First-principles data

zinc telluride, Cu-on-Zn substitution, most favourable atomic arrangement for each defect charge by r2SCAN meta-GGA (remark: not checked against measurements) -> relaxation volume ΔV_rel of the 0 charge state -7.5 Å^3, lowest (most negative or least positive) strain derivative of the formation energy among defect orientations, (001) biaxial tension, q = 0 -19 meV/%, max. slope of formation energy vs. (001) biaxial tensile strain across orientational variants of the defect, charge 0 42 meV/%, rate of change of the formation energy with uniaxial-stress tensile strain along [110], q = 0, lowest value over orientations -9 meV/%, dE_f/dε for uniaxial stress ∥ [110] (ε > 0 in tension, q = 0, max. over orientations) 21 meV/%
Cl* on F-precovered, Si-terminated tetragonal MoSi2(112) (16.9 F/nm²), slab area 1.24 × 10⁻¹⁴ cm² per cell by r2SCAN+rVV10//rev-vdW-DF2 (remark: the same calculation in rev-vdW-DF2 missed its lab check on clean surfaces; the surface itself rearranges; the layer rearranges into a higher form than its reference, and a lower one may exist; the layer has a lower arrangement that the search missed; may include a further rebuilding of the surface) -> adsorbate binding energy (negative = attractive) -2.59 eV, shift in adsorption energy vs. the clean surface (positive if weaker) 1.29 eV
aluminum nitride, Ti-on-Al substitution, charge 0, spin 1/2, about Cs symmetry, nucleus: Ti with 4 N at 1.96 to 2.06 Å, part of the defect and with the most spin by PBEsol on HSE06 geometries (remark: transition-metal guests' couplings missed their lab check; much of the isotropic part may be the PAW potential's error; the orbital term is left out, and may be large) -> isotropic hyperfine parameter a for ⁴⁷Ti 26.6 MHz
cassiterite (tin dioxide), Ru-on-Sn substitution, charge 0, spin 1, about D2h symmetry, nucleus: O with 1 Ru at 2.01 Å and 2 Sn at 2.07 Å, 2.01 Å from the atom with the most spin, mean of 4 alike by DD-PBE0 on HSE06 geometries -> isotropic hyperfine interaction with the oxygen-17 nucleus -2.10 MHz, anisotropic part b of the ¹⁷O hyperfine interaction (A∥ = a_iso + 2b) -5.82 MHz, ¹⁷O NQCC 6.09 MHz, local spin population from Voronoi analysis 0.058 electrons